DFT results

We ran PBEsol on SnSi<sub>3</sub>Ge<sub>4</sub> (space group P-43m) and found that its mixing energy relative to SiGe and SnGe in the F-43m structure is 36.44 meV per atom. When Sn<sub>3</sub>SiGe<sub>4</sub> (space group P-43m) is calculated with r²SCAN, the mixing energy relative to SiGe and SnGe in the F-43m structure is 32.89 meV per atom.